Calculated properties

At the PBEsol level, F diffusion along the coincidence interface of Rh(111) with N-terminated WC-type TaN(0001) (matched at 16:13 surface cells, rotated by 13.9°, TaN strained by 1.5% and 1.5%) (remark: the same calculation in r2SCAN missed its lab check; an idealized interface) shows an energy barrier for migration along [-101] of the pair formed by F on a Rh site and a Rh vacancy of 2.39 eV and an energy barrier for migration along [1-21] of the pair formed by F on a Rh site and a Rh vacancy of 2.39 eV.